{"formula": "Al2EuO6Sc", "sg": "Pmc2_1", "xc": "r2SCAN", "highest magnetic moment on any atom [μ_B]": 5.93, "magnetic polarization J [T]": 0.71, "ferromagnetic stabilization energy relative to the lowest competing magnetic order [meV per magnetic atom]": 0.0}